crystal & space group & case & method & remark & result \\
\hline
uncovered (111) face of copper & - & N atom (bonded to C and W, and to Cu of the surface) of intact adsorbed W(NtBu)2(NMe2)2, adsorbed at an areal density of 0.67/nm² & RPBE ΔSCF on r²SCAN+rVV10 geometries & its lab check passed, but had no case like this & N 1s binding energy (referenced to the Fermi level, calibrated to one measured line) 397.59 eV \\
aqueous etch step in which acetic acid breaks the In-P bond of the InP model cluster In(OH)$_2$(H$_2$O)-PH$_2$ & - & 3 additional explicit water molecules, 1 M etchant, pathway in which the metal first binds the incoming group & ωB97M-V/SMD//B3LYP-D4 & this method missed its lab check; the change with temperature is unreliable; the metal has fewer neighbors than in many solids, so may react far more easily than its film; the metal may hold too few waters; ωB97M-V's barriers on metals are below measured ones & log10 k (Eyring, per bond, k in s⁻¹, 80 °C, 1 M etchant) -1.7 \\
gas-phase conversion of BCl$_2$CH$_3$ to BCl$_3$ via protonolysis by HCl with release of CH$_4$ & - & - & ωB97X-D3(BJ) & - & internuclear separation of the reacting B–C bond in the first reactant 1.56 Å; B–C Mayer bond order in the first reactant (reacting bond) 1.21; Hirshfeld atomic charge on boron in reactant 1 0.18 e; bond distance d(H–Cl) (reactant 2, reacting bond) 1.28 Å; BO_Mayer(H–Cl) of the reacting bond in reactant 2 0.99 \\
Ge(100)-(2×1), with one OH and one H on each dimer, and every OH on the same side of the row & - & C atom (in C4H10AlO; bonded to 3 H and C; one of 2 alike) of the adsorbed product of the step O-H* + AlMe2(OiPr) → O-AlMe(OiPr)* + CH4, coverage 0.78 per nm² & r²SCAN ΔSCF on r²SCAN+rVV10 geometries & not checked against measurements; the product may have lower forms & C 1s binding energy minus that of C bonded to 3 H and one C in gaseous AlMe2(OiPr) -1.15 eV; initial-state part of the C 1s shift (relative to C bonded to 3 H and C in gaseous AlMe2(OiPr)) 0.06 eV; ΔE$_{FS}$, final-state contribution to the C 1s BE shift relative to C bonded to 3 H and C in gaseous DMAI -1.21 eV \\
amorphous In-Zn oxide (In:Zn = 1:3) & - & O atom (of a hydroxyl; neighbours Zn at 2.01 Å (which has 4 O), Zn at 2.01 Å (5 O), Zn at 2.04 Å (4 O); H at 0.971 Å; 0.97 Å from the defect) at interstitial H (charge +1; as a hydroxyl; nearest metals Zn at 2.2 Å, Zn at 2.3 Å, Zn at 2.5 Å, Zn at 2.7 Å and Zn at 2.7 Å), 1 eV broadening, energy scale calibrated to ZnO's measured peak & LAK with a full core hole on r²SCAN geometries & not checked against measurements; a learned potential made the glass & O K-edge XAS peak cross-section (1st of 2 peaks) 1.21 Mb; O K-edge XAS peak cross-section (peak 2 of 2) 0.50 Mb \\
otherwise clean Ge(111)2×2 with adatoms & - & reaction Cl* + H* → HCl(g) (recombinative desorption) at an adatom and the nearest rest atom (Ge-Cl and Sn-H), slab model with a 1.66 nm² lateral cell & transition-state theory on r²SCAN+rVV10 & this method missed its lab check on barriers & log10(k/s⁻¹) at 300 °C 4.3; log10(k/s⁻¹) at 400 °C 5.6; log10(k/s⁻¹) at 500 °C 6.6 \\
O interstitial in amorphous In-Ga-Zn-O (In:Ga:Zn = 2:1:1) & - & where, in charge state 0, a peroxide bond joins an O with 2.25 and 2.34 Å bonds to In and an O with 2.23, 2.29 and 2.30 Å bonds to In & DD-PBE0 & a learned potential made the glass; not checked against measurements, and a related check on crystals missed; a single hole may be bound too weakly; one site in one model; includes a lasting rearrangement of the glass & (-2/-1) double acceptor level below the conduction band 1.69 eV; (-2/-1) double acceptor level above the valence band 1.28 eV \\
NiCl2 adsorbed on Ni/Si-terminated NiSi(111) precovered with 2.6 H per nm² & - & 1.16 nm² cell & rev-vdW-DF2 & the layer rearranges into a higher form than its reference, and a lower one may exist; it may split as it lands & shortest interfacial Ni–Si bond, adsorbate Ni to surface Si 2.30 Å; shortest Ni(adsorbate)–Ni(surface) bond length 2.52 Å; shortest interfacial Cl–Ni bond, adsorbate Cl to surface Ni 2.34 Å; shortest interfacial Cl–Si bond, adsorbate Cl to surface Si 2.17 Å; largest Ni-Cl bond length inside the adsorbate 2.38 Å \\
outward P diffusion at TaSi$_2$(10-12) (Si-terminated) & - & θ_P = 1.0 nm⁻², IS: lowest subsurface minimum at depth ≤ 2.15 Å, FS: lowest on-surface minimum & rev-vdW-DF2 & not checked against measurements; a host atom moved far off its site; metastable, as a structure with a displaced host atom lies over 1 eV lower & overall barrier height excluding zero-point energy 0.34 eV \\
anatase TiO2 & I41/amd & Cu on Ti's site, net spin 4 μB at charge +1 and 3 μB at charge 0 & DD-r²SCAN & the same atoms are lower as another defect; such values missed their lab check & vertical PL energy, conduction band electron captured by the defect at q = +1 1.84 eV \\
m-hafnium(IV) oxide & - & nearest-neighbor Zr$_{Hf}$–La$_{Hf}$ pair, total magnetic moment 3 μB for q = +2 and 2 μB for q = +1 & HISS & - & ΔQ (+2/+1) 3.68 amu^½ Å; largest atomic displacement between the +2 and +1 charge states 0.16 Å \\
beta-gallium sesquioxide & C2/m & nearest-neighbor Zn$_{Ga}$–Hf$_{Ga}$ pair, charge +1, spin 1/2, on the Ga site with 4 O at a mean 1.84 Å and the Ga site with 6 O at a mean 2.00 Å, about C1 symmetry, nucleus: Zn with 4 O at 1.90 to 1.98 Å, part of the defect, 1.98 Å from the atom with the most spin & DFT-HSE06 & - & C$_Q$(⁶⁷Zn) 21.3 MHz; EFG asymmetry (V$_{xx}$ − V$_{yy}$)/V$_{zz}$ 0.57; N↑ − N↓ in the atom's Voronoi cell 0.003 electrons; net s-electron spin within the atom's projector augmented-wave sphere -0.003 electrons; integrated p spin density inside the atomic PAW sphere -0.005 electrons; d-orbital spin population in the atom's PAW sphere 0.010 electrons \\
bare α-Al2O3(0001) & - & ordered monolayer of the phosphonic acid C7H9O3P (R-PO(OH)2 → RPO3H* + H*, R = benzyl, H* on a surface anion), 2.56 molecules per nm², 1 per cell & optB88-vdW on rev-vdW-DF2 geometries & not checked against measurements; protons moved, so the layer isn't quite the equation's product; includes a rearrangement of the surface & ΔE$_{rxn}$ per molecule (vs uncoated surface + gas, negative if favourable) -5.00 eV \\
HfO2/SiO2 on Si0.75Ge0.25(001) strained to Si & - & Si dangling bond (backed by two Ge and one Si) with added Cl (charge 0; 0.1 Å into the Si0.75Ge0.25 from the Si0.75Ge0.25/SiO2 interface at the channel's lower face; nearest its centre are Cl at 1.0 Å, Si at 1.0 Å and Ge at 2.7 Å) in a stack & PBEsol on HSE06 geometries & atoms' shifts narrowly missed their lab check; one small model of the interface; the alloy is an ordered stand-in & Si 2p ΔBE due to the defect (initial state, single atom, r = 4.5 Å from the defect centre) -0.02 eV; Si 2p ΔBE due to the defect (initial state, single atom, r = 4.6 Å from the defect centre) 0.09 eV; O 1s ΔBE due to the defect (initial state, single atom, r = 4.6 Å from the defect centre) 0.00 eV \\
cubic elemental rhodium & Fm-3m & decohesion at a (111) layer of antimony atoms substituting for rhodium, 4.0 Sb atoms/nm² (1 per 4 primitive in-plane cells), charge-neutral supercell, cleavage plane between atomic layers 2.19 Å apart, Sb in the crystal prior to cleavage & DFT-r2SCAN & - & Bader charge on Sb 0.81 e; shortest antimony-rhodium distance 2.687 Å; length increase ΔL perpendicular to the sheet 0.14 Å \\
bare rutile SnO$_2$(110) & - & ordered monolayer of the thiol C6H5F9S (R-SH → RS* + H*, R = 1H,1H,2H,2H-perfluorohexyl, H* on a surface anion), 1.86 × 10¹⁴ molecules/cm², 2 per cell & BEEF-vdW on rev-vdW-DF2 geometries & this kind of calculation missed its lab check; sensitive to the slab's thickness; such changes were mostly too negative & ΔΦ (vacuum level shift, no band bending) -0.52 eV \\
cubic trinickel aluminide & Pm-3m & Br bound to the Ni vacancy, Br coordinated by 8 Ni and 4 Al, vacancy formation energy included, Br referenced to Br$_2$ gas and removed Ni to elemental Ni & PBEsol on rescaled r²SCAN geometries & not checked against measurements; run without spin, though r2SCAN would give the crystal moments & solution energy without ZPE correction 2.28 eV; dissolution energy with r2SCAN zero-point correction 2.29 eV \\
antipolar orthorhombic (Pbca) ZrO$_2$ doped with 6.25 cat.% Nd, charge-compensated by oxygen vacancies on 1.56% of the O sites & - & lattice-matched to the polar phase's (001) plane under -2% biaxial strain, own minimum-energy orientation, cation disorder from a single Zr$_{30}$Nd$_2$O$_{63}$ SQS & HSE06 on r²SCAN+rVV10 geometries & not checked against measurements; 4f levels left out & calculated bandgap energy (counting any defect levels) 4.98 eV \\
the gas-phase protolysis ScCl3 + CH3C(O)OH → Sc(CH3C(O)O)Cl2 + HCl & - & - & PBE0-D3(BJ)//ωB97X-D3(BJ) & the same calculation in ωB97M-V missed its lab check on transition metals' reaction enthalpies & ΔH$_{rxn}$ at 298 K -65.3 kJ/mol \\
the aqueous oxidation of the Si-Si bond of Si(OH)3-Si(GeH3)3 (a cluster model of SiGe) by H2O2 & - & 3 further explicit waters, etchant at 1 mol/L, multistep oxidation & ωB97M-V/SMD//B3LYP-D4 & this method missed its lab check & E$_{elec}$(RC) rel. to isolated reactants -49.1 kJ/mol; E$_{elec}$ rel. to isolated reactants (TS1, Si-O formation/H transfer) 5.0 kJ/mol; electronic energy of the adduct intermediate relative to the separated reactants 4.3 kJ/mol; electronic energy of the second transition state relative to the separated reactants (Si-O forms, Si-Si breaks, O-O breaks and 2 H transfers) 31.0 kJ/mol; electronic energy of the exit-channel complex relative to the separated-reactant asymptote -572.6 kJ/mol \\
N_O near the a-HfO$_2$/a-In$_3$GaZn$_2$O$_8$ interface & - & at a depth of 2.6 Å in amorphous In$_3$GaZn$_2$O$_8$ from interface 1, with 3 In and 1 Zn nearest neighbors & HISS & one site in one model; shallow levels aren't counted; includes a wider rearrangement of the stack; a more oxidized form may be more stable; its depth differs with its charge & thermodynamically stable charge state with E$_F$ at the valence band maximum of amorphous In$_3$GaZn$_2$O$_8$ 5 e; most stable charge state when E$_F$ lies at the CBM of a-In$_3$GaZn$_2$O$_8$ -1 e \\
zb-AlN:Ga,Y with Ga on 12.5% and Y on 12.5% of cation sites & - & cell and ions relaxed to zero stress, single Al$_{36}$Ga$_6$Y$_6$N$_{48}$ SQS cell & DFT (LDA) & not checked against measurements & a lattice parameter 4.459 Å \\
bare InAs(110) & - & O atom (in ClMoO2; bonded to Mo, and to In of the surface; one of 2 alike) of the adsorbed product of the step MoO2Cl2 → MoO2Cl* + Cl*, coverage 0.64 per nm² & PBEsol ΔSCF on r²SCAN+rVV10 geometries & not checked against measurements; the product may have lower forms; less sure, as electrons probably drifted into a level that the hole pulls down & O 1s binding energy shift relative to O bonded to Mo in gas-phase MoO$_2$Cl$_2$ -2.71 eV \\
amorphous In-Zn oxide (In:Zn = 1:1) & - & O atom (bonded to 2 In and 2 Zn; 2.92 Å from the defect) at an O vacancy (charge +2; the missing O was bonded to 2 In and 2 Zn; nearest metals In at 2.2 Å, Zn at 2.3 Å, Zn at 2.5 Å, In at 2.7 Å and Zn at 2.9 Å) & HSE06 on r²SCAN geometries & such values missed their lab check; a learned potential made the glass; includes a lasting rearrangement of the glass & C_Q(¹⁷O) -2.18 MHz \\